We ran r²SCAN+rVV10 on C<sub>16</sub>H<sub>12</sub>FNO<sub>2</sub>S (P-1, no. 2) and found that its n-type DOS effective mass is 6.2 m_e, its effective DOS N<sub>c</sub> (T = 300 K) is 3.9e+20 cm⁻³, its spacing of the two lowest CBs is 0.16 eV, its effective mass of a hole (m*<sub>h</sub>) is 30 m_e, its hole density-of-states effective mass is 14 m_e and its effective density of states in the valence band at 300 K is 1.4e+21 cm⁻³.
We ran r²SCAN+U on Cs2PbCo3F12 (P-1) and found that its n-type DOS effective mass is 11 m_e, its effective DOS N<sub>c</sub> (T = 300 K) is 9.2e+20 cm⁻³, its CB1–CB2 separation within the CBM spin channel is 0.07 eV, its E<sub>CBM</sub>(opposite spin) − E<sub>CBM</sub> is 0.02 eV, its effective mass of a hole (m*<sub>h</sub>) is 9.2 m_e and its hole density-of-states effective mass is 6.3 m_e.
We ran DFT (r2SCAN) on Sr2(HF2)(PF6)F2 (P-1) and found that its n-type DOS effective mass is 0.62 m_e, its effective DOS N<sub>c</sub> (T = 300 K) is 1.2e+19 cm⁻³, its spacing of the two lowest CBs is 1.77 eV, its effective mass of a hole (m*<sub>h</sub>) is 11 m_e, its hole density-of-states effective mass is 14 m_e and its effective density of states in the valence band at 300 K is 1.3e+21 cm⁻³.
We ran r²SCAN+rVV10 on Cd<sub>3</sub>AcP<sub>3</sub> (P6<sub>3</sub>/mmc, no. 194) and found that its n-type DOS effective mass is 1.5 m_e, its effective DOS N<sub>c</sub> (T = 300 K) is 4.5e+19 cm⁻³, its spacing of the two lowest CBs is 0.00 eV, its effective mass of a hole (m*<sub>h</sub>) is 0.51 m_e, its hole density-of-states effective mass is 0.91 m_e and its effective density of states in the valence band at 300 K is 2.2e+19 cm⁻³.
When Bi<sub>2</sub>CdMgRb<sub>2</sub> (P-4m2, no. 115) is calculated with r²SCAN+rVV10, the n-type DOS effective mass is 0.074 m_e, the effective DOS N<sub>c</sub> (T = 300 K) is 5e+17 cm⁻³, the spacing of the two lowest CBs is 0.55 eV, the effective mass of a hole (m*<sub>h</sub>) is 0.41 m_e, the hole density-of-states effective mass is 1.7 m_e and the effective density of states in the valence band at 300 K is 5.4e+19 cm⁻³.
When layered perovskite Nb<sub>2</sub>LaRbO<sub>7</sub> (Imma, no. 74) is calculated with DFT (r2SCAN), the n-type DOS effective mass is 2.0 m_e, the effective DOS N<sub>c</sub> (T = 300 K) is 7.3e+19 cm⁻³, the spacing of the two lowest CBs is 0.00 eV, the effective mass of a hole (m*<sub>h</sub>) is 5.7 m_e, the hole density-of-states effective mass is 9.3 m_e and the effective density of states in the valence band at 300 K is 7.2e+20 cm⁻³.
When ScCuCaTeSe<sub>2</sub> (Cmcm, no. 63) is calculated with DFT (r2SCAN), the n-type DOS effective mass is 1.3 m_e, the effective DOS N<sub>c</sub> (T = 300 K) is 3.7e+19 cm⁻³, the spacing of the two lowest CBs is 0.07 eV, the effective mass of a hole (m*<sub>h</sub>) is 0.46 m_e, the hole density-of-states effective mass is 1.5 m_e and the effective density of states in the valence band at 300 K is 4.8e+19 cm⁻³.
We ran r²SCAN+rVV10 on KSmIn2Br6 (R3) and found that its n-type DOS effective mass is 5.2 m_e, its effective DOS N<sub>c</sub> (T = 300 K) is 3e+20 cm⁻³, its spacing of the two lowest CBs is 0.08 eV, its effective mass of a hole (m*<sub>h</sub>) is 4.0 m_e, its hole density-of-states effective mass is 6.7 m_e and its effective density of states in the valence band at 300 K is 4.4e+20 cm⁻³.
We ran r²SCAN+rVV10 on U<sub>2</sub>AcCs<sub>3</sub>S<sub>9</sub> (P-3m1, no. 164) and found that its n-type DOS effective mass is 27 m_e, its effective DOS N<sub>c</sub> (T = 300 K) is 3.6e+21 cm⁻³, its spacing of the two lowest CBs is 0.00 eV, its effective mass of a hole (m*<sub>h</sub>) is 0.79 m_e, its hole density-of-states effective mass is 3.7 m_e and its effective density of states in the valence band at 300 K is 1.8e+20 cm⁻³.
When Na2MnSi2O6 (Pnnm) is calculated with r²SCAN+U, the n-type DOS effective mass is 0.46 m_e, the effective DOS N<sub>c</sub> (T = 300 K) is 7.8e+18 cm⁻³, the CB1–CB2 separation within the CBM spin channel is 1.20 eV, the effective mass of a hole (m*<sub>h</sub>) is 17 m_e, the hole density-of-states effective mass is 8.7 m_e and the effective density of states in the valence band at 300 K is 6.5e+20 cm⁻³.
We ran r²SCAN+rVV10 on CdI2-type HfS<sub>2</sub> and found that its n-type DOS effective mass is 2.2 m_e, its effective DOS N<sub>c</sub> (T = 300 K) is 8e+19 cm⁻³, its spacing of the two lowest CBs is 2.72 eV, its effective mass of a hole (m*<sub>h</sub>) is 0.79 m_e, its hole density-of-states effective mass is 2.9 m_e and its effective density of states in the valence band at 300 K is 1.3e+20 cm⁻³.
When AgPt2S4 (P2/m) is calculated with DFT (r2SCAN), the n-type DOS effective mass is 0.54 m_e, the effective DOS N<sub>c</sub> (T = 300 K) is 9.9e+18 cm⁻³, the spacing of the two lowest CBs is 0.21 eV, the effective mass of a hole (m*<sub>h</sub>) is 0.78 m_e, the hole density-of-states effective mass is 0.98 m_e and the effective density of states in the valence band at 300 K is 2.4e+19 cm⁻³.
We ran DFT (r2SCAN) on ThNaCsF<sub>6</sub> (P-3, no. 147) and found that its n-type DOS effective mass is 8.6 m_e, its effective DOS N<sub>c</sub> (T = 300 K) is 6.3e+20 cm⁻³, its spacing of the two lowest CBs is 0.11 eV, its effective mass of a hole (m*<sub>h</sub>) is 21 m_e, its hole density-of-states effective mass is 26 m_e and its effective density of states in the valence band at 300 K is 3.2e+21 cm⁻³.
When CuBi<sub>2</sub>Cs<sub>4</sub>Cl<sub>12</sub> (C2/m, no. 12) is calculated with r²SCAN+rVV10, the n-type DOS effective mass is 3.7 m_e, the effective DOS N<sub>c</sub> (T = 300 K) is 1.8e+20 cm⁻³, the CB1–CB2 separation within the CBM spin channel is 2.65 eV, the effective mass of a hole (m*<sub>h</sub>) is 2.5 m_e, the hole density-of-states effective mass is 3.1 m_e and the effective density of states in the valence band at 300 K is 1.4e+20 cm⁻³.
When MnCdCaF<sub>6</sub> (P4<sub>2</sub>nm, no. 102) is calculated with r²SCAN+U, the n-type DOS effective mass is 0.35 m_e, the effective DOS N<sub>c</sub> (T = 300 K) is 5.2e+18 cm⁻³, the CB1–CB2 separation within the CBM spin channel is 1.22 eV, the E<sub>CBM</sub>(opposite spin) − E<sub>CBM</sub> is 0.27 eV, the effective mass of a hole (m*<sub>h</sub>) is 6.4 m_e and the hole density-of-states effective mass is 14 m_e.
When Pu<sub>2</sub>FrCl<sub>6</sub> (C2/m, no. 12) is calculated with r²SCAN+rVV10, the n-type DOS effective mass is 8.8 m_e, the effective DOS N<sub>c</sub> (T = 300 K) is 6.6e+20 cm⁻³, the CB1–CB2 separation within the CBM spin channel is 0.02 eV, the E<sub>CBM</sub>(opposite spin) − E<sub>CBM</sub> is 1.29 eV, the hole density-of-states effective mass is 15 m_e and the effective density of states in the valence band at 300 K is 1.4e+21 cm⁻³.
When Ra2CmO4 (Pbam) is calculated with DFT (r2SCAN), the n-type DOS effective mass is 3.6 m_e, the effective DOS N<sub>c</sub> (T = 300 K) is 1.7e+20 cm⁻³, the CB1–CB2 separation within the CBM spin channel is 0.09 eV, the effective mass of a hole (m*<sub>h</sub>) is 4.3 m_e, the hole density-of-states effective mass is 8.2 m_e and the effective density of states in the valence band at 300 K is 5.9e+20 cm⁻³.
When C<sub>10</sub>H<sub>11</sub>N<sub>3</sub>O<sub>2</sub> (P-1, no. 2) is calculated with r²SCAN+rVV10, the n-type DOS effective mass is 9.3 m_e, the effective DOS N<sub>c</sub> (T = 300 K) is 7.1e+20 cm⁻³, the spacing of the two lowest CBs is 0.13 eV, the effective mass of a hole (m*<sub>h</sub>) is 2.6 m_e, the hole density-of-states effective mass is 3.3 m_e and the effective density of states in the valence band at 300 K is 1.5e+20 cm⁻³.
We ran DFT (r2SCAN) on Sr<sub>2</sub>Sb<sub>2</sub>O<sub>2</sub>Se<sub>3</sub> (C2/m, no. 12) and found that its n-type DOS effective mass is 0.68 m_e, its effective DOS N<sub>c</sub> (T = 300 K) is 1.4e+19 cm⁻³, its spacing of the two lowest CBs is 0.62 eV, its effective mass of a hole (m*<sub>h</sub>) is 0.37 m_e, its hole density-of-states effective mass is 0.53 m_e and its effective density of states in the valence band at 300 K is 9.7e+18 cm⁻³.
We ran r²SCAN+rVV10 on CsAgCeBr6 (P-31c) and found that its n-type DOS effective mass is 36 m_e, its effective DOS N<sub>c</sub> (T = 300 K) is 5.5e+21 cm⁻³, its spacing of the two lowest CBs is 0.00 eV, its effective mass of a hole (m*<sub>h</sub>) is 14 m_e, its hole density-of-states effective mass is 13 m_e and its effective density of states in the valence band at 300 K is 1.2e+21 cm⁻³.
When VCaCs<sub>2</sub>Cl<sub>6</sub> (Fm-3m, no. 225) is calculated with r²SCAN+U+rVV10, the n-type DOS effective mass is 3.8 m_e, the effective DOS N<sub>c</sub> (T = 300 K) is 1.8e+20 cm⁻³, the CB1–CB2 separation within the CBM spin channel is 0.00 eV, the effective mass of a hole (m*<sub>h</sub>) is 6.6 m_e, the hole density-of-states effective mass is 6.4 m_e and the effective density of states in the valence band at 300 K is 4e+20 cm⁻³.
When In<sub>2</sub>Ca<sub>3</sub>As<sub>4</sub> (Pnnm, no. 58) is calculated with r²SCAN+rVV10, the n-type DOS effective mass is 0.11 m_e, the effective DOS N<sub>c</sub> (T = 300 K) is 9.4e+17 cm⁻³, the spacing of the two lowest CBs is 0.15 eV, the effective mass of a hole (m*<sub>h</sub>) is 0.28 m_e, the hole density-of-states effective mass is 0.35 m_e and the effective density of states in the valence band at 300 K is 5.3e+18 cm⁻³.
We ran DFT (r2SCAN) on BiY<sub>3</sub>O<sub>6</sub> (R-3, no. 148) and found that its n-type DOS effective mass is 10 m_e, its effective DOS N<sub>c</sub> (T = 300 K) is 7.9e+20 cm⁻³, its spacing of the two lowest CBs is 0.22 eV, its effective mass of a hole (m*<sub>h</sub>) is 2.5 m_e, its hole density-of-states effective mass is 6.0 m_e and its effective density of states in the valence band at 300 K is 3.7e+20 cm⁻³.
We ran r²SCAN+U on CeCa<sub>2</sub>NaO<sub>4</sub> (I4/mmm, no. 139) and found that its n-type DOS effective mass is 1.3 m_e, its effective DOS N<sub>c</sub> (T = 300 K) is 3.8e+19 cm⁻³, its CB1–CB2 separation within the CBM spin channel is 0.00 eV, its hole density-of-states effective mass is 28 m_e, its effective density of states in the valence band at 300 K is 3.8e+21 cm⁻³ and its separation of the two highest valence bands in the VBM spin channel is 2.91 eV.
When Fe<sub>2</sub>Tl<sub>3</sub>NaCl<sub>8</sub> (C2, no. 5) is calculated with r²SCAN+U+rVV10, the n-type DOS effective mass is 19 m_e, the effective DOS N<sub>c</sub> (T = 300 K) is 2.1e+21 cm⁻³, the CB1–CB2 separation within the CBM spin channel is 0.00 eV, the hole density-of-states effective mass is 17 m_e, the effective density of states in the valence band at 300 K is 1.8e+21 cm⁻³ and the separation of the two highest valence bands in the VBM spin channel is 0.00 eV.
When cubic InAgCs<sub>2</sub>Cl<sub>6</sub> is calculated with r²SCAN+rVV10, the n-type DOS effective mass is 0.30 m_e, the effective DOS N<sub>c</sub> (T = 300 K) is 4.1e+18 cm⁻³, the spacing of the two lowest CBs is 4.02 eV, the effective mass of a hole (m*<sub>h</sub>) is 0.83 m_e, the hole density-of-states effective mass is 5.1 m_e and the effective density of states in the valence band at 300 K is 2.9e+20 cm⁻³.
We ran r²SCAN+U on BaCoAs<sub>2</sub>O<sub>8</sub> (R-3, no. 148) and found that its n-type DOS effective mass is 9.2 m_e, its effective DOS N<sub>c</sub> (T = 300 K) is 7e+20 cm⁻³, its CB1–CB2 separation within the CBM spin channel is 0.24 eV, its effective mass of a hole (m*<sub>h</sub>) is 13 m_e, its hole density-of-states effective mass is 16 m_e and its effective density of states in the valence band at 300 K is 1.6e+21 cm⁻³.
We ran DFT (r2SCAN) on InK<sub>3</sub>Si<sub>2</sub>O<sub>7</sub> (P6<sub>3</sub>/mmc, no. 194) and found that its n-type DOS effective mass is 0.46 m_e, its effective DOS N<sub>c</sub> (T = 300 K) is 7.9e+18 cm⁻³, its spacing of the two lowest CBs is 0.76 eV, its effective mass of a hole (m*<sub>h</sub>) is 2.0 m_e, its hole density-of-states effective mass is 3.6 m_e and its effective density of states in the valence band at 300 K is 1.7e+20 cm⁻³.
We ran r²SCAN+rVV10 on K<sub>3</sub>RbCl<sub>4</sub> (Pm-3m, no. 221) and found that its n-type DOS effective mass is 0.44 m_e, its effective DOS N<sub>c</sub> (T = 300 K) is 7.4e+18 cm⁻³, its spacing of the two lowest CBs is 1.05 eV, its effective mass of a hole (m*<sub>h</sub>) is 3.3 m_e, its hole density-of-states effective mass is 8.7 m_e and its effective density of states in the valence band at 300 K is 6.4e+20 cm⁻³.
We ran r²SCAN+U on CrFrF<sub>6</sub> (C2/m, no. 12) and found that its n-type DOS effective mass is 20 m_e, its effective DOS N<sub>c</sub> (T = 300 K) is 2.2e+21 cm⁻³, its CB1–CB2 separation within the CBM spin channel is 0.00 eV, its E<sub>CBM</sub>(opposite spin) − E<sub>CBM</sub> is 0.84 eV, its effective mass of a hole (m*<sub>h</sub>) is 23 m_e and its hole density-of-states effective mass is 16 m_e.
We ran DFT (r2SCAN) on KBrF<sub>4</sub> (I4/mcm, no. 140) and found that its n-type DOS effective mass is 1.4 m_e, its effective DOS N<sub>c</sub> (T = 300 K) is 4.1e+19 cm⁻³, its spacing of the two lowest CBs is 0.35 eV, its hole density-of-states effective mass is 48 m_e, its effective density of states in the valence band at 300 K is 8.4e+21 cm⁻³ and its energy offset between the first and second valence bands is 0.00 eV.
We ran r²SCAN+rVV10 on ULi<sub>2</sub>Cl<sub>6</sub> (P-31c, no. 163) and found that its n-type DOS effective mass is 23 m_e, its effective DOS N<sub>c</sub> (T = 300 K) is 2.7e+21 cm⁻³, its CB1–CB2 separation within the CBM spin channel is 0.00 eV, its E<sub>CBM</sub>(opposite spin) − E<sub>CBM</sub> is 0.77 eV, its effective mass of a hole (m*<sub>h</sub>) is 22 m_e and its hole density-of-states effective mass is 15 m_e.